{"formula": "Ca2 Co1 O6 Ta1", "sg": "R-3", "case": "element: Co", "xc": "r2SCAN+U", "principal EFG component V_zz at Co [10²¹ V/m²]": -0.46, "EFG asymmetry parameter η at Co": 0.00, "cobalt-59 NQCC [MHz]": 4.64, "ν_NQR of the highest-frequency ⁵⁹Co line [MHz]": 0.99}